InGaZnO4 in a low-density amorphous state at 5.24 g/cm³, In atom (bonded to 5 O; 2.75 Å from the defect) at an O vacancy holding two H (charge 0; as two H on metals; the missing O was bonded to 2 In and 2 Zn; nearest metals In at 1.9 Å, In at 2.2 Å, Zn at 2.3 Å, Zn at 2.3 Å and Ga at 3.4 Å); r²SCAN (remark: such values missed their lab check, which had only other elements; a learned potential made the glass); C_Q(¹¹⁵In) 259 MHz; asymmetry parameter η of the electric field gradient tensor 0.27